- aqueous-phase TS1 for cleavage of the Zr-O bond of the ZrO$_{2}$ cluster model Zr(OH)$_{2}$F-OZr(OH)$_{3}$ by H$_{2}$O$_{2}$, with the O-O bond of H$_{2}$O$_{2}$ conserved, 3 further explicit waters, etchant at 1 mol/L, a path on which the metal first binds the new group; at this point: Zr-O forms: B3LYP-D4/C-PCM Zr-O distance (bond to the leaving group) 1.972 Å, magnitude of the imaginary frequency 110 cm-1, Zr-O distance (forming bond) 3.135 Å, angle between the forming bond and the bond to the leaving group 76 degrees